Simulation summary

* TaPd₂Pt in I4̄m2: DFT (r2SCAN) states at Fermi level with spin-orbit coupling 0.32 per eV per atom
* ErPt₃Al₅ in Pnma: DFT (r2SCAN) elastic constant (C44) 71.5 GPa, elastic constant (C55) 30.2 GPa, elastic constant (C66) 47.4 GPa
* LiBiUS₄ in Imma: r2SCAN+rVV10 mean Bader basin volume (Li) 4.2 Å³, mean Bader basin volume (Bi) 21.6 Å³, mean Bader basin volume (U) 19.7 Å³, mean Bader basin volume (S) 33.6 Å³
* Ti₂TaV₂B₆ in Cmmm: DFT (r2SCAN) shear modulus 232 GPa, Young's modulus 540 GPa, Poisson ratio 0.16, density 7.01 g/cm³, hydrostatic bulk modulus 266 GPa, universal anisotropy index 0.11
* LaYAs₂ in P4/mmm: r2SCAN+rVV10 wavelength (dip in reflectance) 540 nm, reflectance (dip in reflectance) 33 %
* LaCu2Al in R-3m: DFT (r2SCAN) interband ε2 (0.5 eV) 50, interband ε2 (0.75 eV) 43, interband ε2 (1 eV) 35, interband ε2 (1.25 eV) 23, interband ε2 (1.5 eV) 26, interband ε2 (2 eV) 10
* Ti₅NbAl₆ in Immm: DFT (r2SCAN) elastic constant (C11) 182 GPa, elastic constant (C12) 80.5 GPa, elastic constant (C13) 99.5 GPa, elastic constant (C22) 192 GPa, elastic constant (C23) 81.3 GPa, elastic constant (C33) 186 GPa
* GaPO₂S₂ in P1: DFT (r2SCAN) formation energy -1.3 eV/atom